Computed values

Formula & Symmetry & System & Theory & Remark & Result \\
\hline
Rh & Fm-3m & cleavage through a sheet of Zn on Rh sites in the (111) plane, 4.0 Zn per nm² or 1 per 4 primitive cells of the plane, neutral cell, cut between atomic planes 2.19 Å apart & DFT (r2SCAN) & r2SCAN probably overstates the clean faces' magnetism & maximum atomic moment m_max at a rigid cleavage opening of 2.2 Å 0.40 μ_B; maximum local magnetic moment at large rigid separation 0.40 μ_B \\
Co & P63/mmc & cleavage through a sheet of Ta on Co sites in the (0001) plane, 4.78 Ta per nm² or 1 per 4 primitive cells of the plane, neutral cell, cut between atomic planes 1.98 Å apart & DFT (PBEsol) & - & maximum atomic moment m_max at a rigid cleavage opening of 0.25 Å 1.72 μ_B; maximum atomic moment m_max at a rigid cleavage opening of 0.45 Å 1.76 μ_B; maximum atomic moment m_max at a rigid cleavage opening of 0.55 Å 1.78 μ_B; maximum atomic moment m_max at a rigid cleavage opening of 0.65 Å 1.78 μ_B; maximum atomic moment m_max at a rigid cleavage opening of 0.9 Å 1.80 μ_B; maximum atomic moment m_max at a rigid cleavage opening of 1.4 Å 1.80 μ_B \\
Al3Ti & I4/mmm, No. 139 & freestanding nanowire (growth direction [100], diameter 1.02 nm), D0₂₂ phase, 20 atoms per 1D unit cell, Al15Ti5 & RPBE on rescaled r2SCAN geometries & functionals differ widely on its moments & highest atom-resolved magnetic moment 0.60 μ_B; minimum local magnetic moment (negative if antiparallel to the largest) -0.01 μ_B; sum of local magnetic moments per 20-atom cell 1.77 μ_B \\
Ni2Si & Pnma & free-standing 1.05 nm diameter [010] nanowire, 30 atoms per repeat, as Ni20Si10 & DFT (r2SCAN) & magnetic here, unlike the bulk, perhaps spuriously; functionals differ widely on its moments; its moments gain little, and may vanish with more k-points & highest atom-resolved magnetic moment 0.21 μ_B; minimum local magnetic moment (negative if antiparallel to the largest) -0.02 μ_B; sum of local magnetic moments per 30-atom cell 1.07 μ_B \\
Ru & P63/mmc, No. 194 & (0001) cleavage through a layer of substitutional Cr on Ru sites, Cr coverage 3.95 atoms nm⁻² or 1 per 4 primitive 1×1 cells, no net cell charge, cleavage through a 2.13 Å interlayer gap & DFT (r2SCAN) & r2SCAN probably overstates the clean faces' magnetism & maximum atomic moment m_max at a rigid cleavage opening of 0.25 Å 2.38 μ_B; maximum atomic moment m_max at a rigid cleavage opening of 0.45 Å 2.54 μ_B; maximum atomic moment m_max at a rigid cleavage opening of 0.55 Å 2.60 μ_B; maximum atomic moment m_max at a rigid cleavage opening of 0.65 Å 2.64 μ_B; maximum atomic moment m_max at a rigid cleavage opening of 0.9 Å 2.71 μ_B; maximum atomic moment m_max at a rigid cleavage opening of 1.4 Å 2.78 μ_B \\
Ni & Fm-3m, No. 225 & substrate-free layer, 1.84 nm thick, parallel to the (110) plane, 15-atomic-layer-thick film & r2SCAN on rescaled PBEsol geometries & - & highest atom-resolved magnetic moment 0.87 μ_B; minimum local magnetic moment (negative if antiparallel to the largest) 0.68 μ_B; sum of local magnetic moments per 15-atom cell 11.21 μ_B \\
Ru2Al3 & I4/mmm, No. 139 & freestanding nanowire (growth direction [100], diameter 1.34 nm), wire stoichiometry Al19Ru13, 32 atoms in the 1D unit cell & PBEsol on rescaled r2SCAN geometries & its moments gain little, and may vanish with more k-points & highest atom-resolved magnetic moment 0.10 μ_B; minimum local magnetic moment (negative if antiparallel to the largest) 0.00 μ_B; sum of local magnetic moments per 32-atom cell 0.13 μ_B \\
HfSi2 & Cmcm, No. 63 & freestanding nanowire (growth direction [001], diameter 0.58 nm), wire stoichiometry Hf2Si4, 6 atoms in the 1D unit cell & RPBE on rescaled r2SCAN geometries & a lower magnetic state may have been missed & highest atom-resolved magnetic moment 0.00 μ_B \\
Mo2N & I41/amd & free-standing 0.48 nm diameter [110] nanowire, 9 atoms per repeat, as Mo6N3 & RPBE on rescaled r2SCAN geometries & partly reconstructed from the ideal cut; functionals differ widely on its moments & highest atom-resolved magnetic moment 0.05 μ_B; minimum local magnetic moment (negative if antiparallel to the largest) -0.05 μ_B; sum of local magnetic moments per 9-atom cell 0.04 μ_B \\
TiAl & P4/mmm, No. 123 & mode I cleavage on (101), tetragonal L1_0, initial layer spacing d = 1.42 Å across the cleavage plane, two mixed Ti/Al-terminated surfaces & DFT (r2SCAN) & r2SCAN probably overstates the clean faces' magnetism & maximum atomic moment m_max at a rigid cleavage opening of 0.45 Å 0.71 μ_B; maximum atomic moment m_max at a rigid cleavage opening of 0.6 Å 0.73 μ_B; maximum atomic moment m_max at a rigid cleavage opening of 0.69 Å 0.75 μ_B; maximum atomic moment m_max at a rigid cleavage opening of 0.8 Å 0.77 μ_B; maximum atomic moment m_max at a rigid cleavage opening of 1.05 Å 0.83 μ_B; maximum atomic moment m_max at a rigid cleavage opening of 1.4 Å 0.83 μ_B \\
NbAs & I41md, No. 109 & substrate-free layer, 4.12 nm thick, parallel to the (001) plane, 28 atomic layers thick, inequivalent surfaces, Nb termination on top & RPBE on rescaled r2SCAN geometries & - & highest atom-resolved magnetic moment 1.04 μ_B; minimum local magnetic moment (negative if antiparallel to the largest) -0.03 μ_B; sum of local magnetic moments per 28-atom cell 1.06 μ_B \\
OsAl & Pm-3m & free-standing 0.45 nm diameter [110] nanowire, 5 atoms per repeat, as Al3Os2 & DFT (r2SCAN) & partly reconstructed from the ideal cut; magnetic here, unlike the bulk, perhaps spuriously & highest atom-resolved magnetic moment 0.32 μ_B; minimum local magnetic moment (negative if antiparallel to the largest) 0.02 μ_B; sum of local magnetic moments per 5-atom cell 0.53 μ_B \\
NbP & I41md, No. 109 & substrate-free layer, 0.66 nm thick, parallel to the (112) plane, asymmetric slab of 6 atomic layers, ordered Cl adlayer (3.4 atoms/nm²) on the Nb-terminated top surface & PBEsol on rescaled r2SCAN geometries & functionals differ widely on its moments & highest atom-resolved magnetic moment 0.00 μ_B \\
HfN & Fm-3m, No. 225 & freestanding nanowire (growth direction [110], diameter 0.6 nm), wire stoichiometry Hf4N4, 8 atoms in the 1D unit cell & RPBE on rescaled r2SCAN geometries & - & highest atom-resolved magnetic moment 0.47 μ_B; minimum local magnetic moment (negative if antiparallel to the largest) -0.40 μ_B; sum of local magnetic moments per 8-atom cell 0.48 μ_B \\
AlN & P63mc, No. 186 & mode I cleavage on (10-11), wurtzite, cleaved between planes 0.39 Å apart, Al-terminated on both faces & DFT (r2SCAN) & - & maximum atomic moment m_max at a rigid cleavage opening of 1.9 Å 0.15 μ_B; maximum atomic moment m_max at a rigid cleavage opening of 2.6 Å 0.31 μ_B; maximum atomic moment m_max at a rigid cleavage opening of 3.6 Å 0.34 μ_B \\
TiN & Fm-3m & cleavage through a sheet of W on Ti sites in the (100) plane, 2.79 W per nm² or 1 per 4 primitive cells of the plane, neutral cell, cut between atomic planes 2.12 Å apart, with Ti and N outermost on both sides & DFT (r2SCAN) & - & maximum atomic moment m_max at a rigid cleavage opening of 2.2 Å 0.37 μ_B; maximum local magnetic moment at large rigid separation 0.60 μ_B \\